Compound & Symmetry & System & Method & Isotropic ¹³C hyperfine coupling constant [MHz] & ¹³C anisotropic hyperfine parameter b (A∥ = a + 2b) [MHz] & Atomic spin population (Voronoi partitioning) [electrons] \\
\hline
4H-silicon carbide & - & Rh$_\text{i}$ center, 4H polytype, charge 0, spin 1/2, about C1 symmetry, nucleus: C with 4 Si at 1.81 to 2.03 Å and 1 Rh at 2.18 Å, 3.34 Å from the atom with the most spin & PBEsol on HSE06 geometries & 1.43 & 4.11 & 0.042 \\
C & Fd-3m & Li on C's site, charge 0, spin 3/2, about C3v symmetry, nucleus: C with 3 C at 1.48 Å and 1 Li at 1.74 Å, with the most spin & DD-PBE0 on HSE06 geometries & 26.3 & 21.5 & 0.510 \\